quartz (SiO₂) (P3₂21), defect pair of boron replacing silicon and hafnium replacing silicon, net charge -1 e; r²SCAN; Q_O (Bader, single atom at r = 0.7 Å from the defect centre): -1.38 e; Q_O (Bader, single atom at r = 2.0 Å from the defect centre): -1.60 e; Q_O (Bader, single atom at r = 2.5 Å from the defect centre): -1.60 e; Q_O (Bader, single atom at r = 2.6 Å from the defect centre): -1.45 e; Q_O (Bader, single atom at r = 2.7 Å from the defect centre): -1.60 e; Q_O (Bader, single atom at r = 2.9 Å from the defect centre): -1.45 e
monoclinic HfO2 (P21/c), Zr on Hf's site next to interstitial H, charge -1; r²SCAN; mean QTAIM charge q(O) of 2 atoms 3.0 Å from the centre of the defect: -1.35 e; mean QTAIM charge q(O) of 2 atoms 3.2 Å from the centre of the defect: -1.35 e; Q_Hf (Bader, single atom at r = 3.3 Å from the defect centre): 2.64 e; Q_O (Bader, single atom at r = 3.4 Å from the defect centre): -1.30 e; Q_O (Bader, single atom at r = 3.5 Å from the defect centre): -1.30 e; Q_Hf (Bader, single atom at r = 3.6 Å from the defect centre): 2.64 e
hydroxylated α-Al₂O₃ (0001) facet with bridge-bonded OH at a surface concentration of 15.3/nm², O atom (in a molecule with no bond to the surface; bonded to H and C; donating an H bond to O) of intact adsorbed HCOOH, adsorbed at a surface density of 0.73 × 10¹⁴ per cm²; r2SCAN on r2SCAN+rVV10 geometries; atoms-in-molecules (AIM) charge on O in the ground state: -1.27 e; net Bader charge of the core-ionized oxygen atom, core-hole charge included: -0.72 e; number of electrons gained by the adsorbate on core-hole formation from Bader analysis, which overestimates the charge transfer: 0.13